DFT results

amorphous InGaZnO4, O atom (bonded to 2 Ga and 1 Zn; 3.23 Å from the defect) at an O vacancy (charge 0; the missing O was bonded to 1 Ga and 2 Zn; nearest metals Zn at 1.8 Å, Zn at 2.4 Å, Ga at 3.5 Å, Zn at 3.6 Å and Zn at 3.6 Å) by r²SCAN (remark: such values missed their lab check; a learned potential made the glass; it may ionize in a larger cell; includes a lasting rearrangement of the glass) → ¹⁷O C_Q 4.87 MHz, η_Q 0.74